Simulation summary

Compound; System; Theory; Remark; Formation energy at the most stable site (charge -1, as a hydroxyl beside two trapped electrons) [eV]
interstitial hydrogen in low-density amorphous InGaZnO4 (5.53 g/cm³); sample #4 (168 atoms), Fermi level at the CBM, relative to ½H2; r2SCAN meta-GGA; "a learned potential made the glass; not checked against measurements; includes a lasting rearrangement of the glass"; -0.42